DFT results

At the r²SCAN+rVV10 level, ordered Mg<sub>0.5</sub>Hg<sub>0.5</sub>Se (space group I-42d) shows a K<sub>0</sub> of 52 GPa. At the DFT-PBEsol level, Ti2VCN2 (space group Immm) shows a K<sub>0</sub> of 304 GPa. According to r²SCAN+U+rVV10, FeTaO4 (space group C2/m) has a K<sub>0</sub> of 191 GPa. According to DFT-r2SCAN, Pd8InBi2 (space group Immm) has a K<sub>0</sub> of 137 GPa. At the DFT-r2SCAN level, Ta<sub>3</sub>CoB<sub>3</sub> (space group Cmcm) shows a K<sub>0</sub> of 279 GPa. At the DFT-r2SCAN level, ordered Zr<sub>0.5</sub>Ti<sub>2.5</sub>VMn<sub>2</sub>C (space group I-4m2) shows a K<sub>0</sub> of 121 GPa. At the r²SCAN+U level, Mn2MoF7 (space group C2) shows a K<sub>0</sub> of 59 GPa. At the DFT-r2SCAN level, Be3(BO3)2 (space group R-3c) shows a K<sub>0</sub> of 155 GPa. At the DFT-r2SCAN level, AmCo<sub>2</sub> (space group I4<sub>1</sub>/amd) shows a K<sub>0</sub> of 104 GPa. At the r²SCAN+U level, Fe2Ti2O7 (space group Cc) shows a K<sub>0</sub> of 203 GPa. At the DFT-r2SCAN level, Ti<sub>4</sub>SiN<sub>3</sub> (space group P6<sub>3</sub>/mmc) shows a K<sub>0</sub> of 232 GPa. According to DFT-r2SCAN, Nb<sub>2</sub>V<sub>10</sub>Au<sub>3</sub>Hg (space group Pmmm) has a K<sub>0</sub> of 150 GPa.